DFT results

Sc5Rh2Ga5 in Immm
functional: r2SCAN
K0: 106 GPa

Sc5Co2Ir in I4/mcm
functional: r2SCAN
K0: 98 GPa

Ba2In2O5 in Ima2
functional: r2SCAN+rVV10
K0: 107 GPa

double perovskite Mn2FeReO6
functional: r2SCAN+U
K0: 153 GPa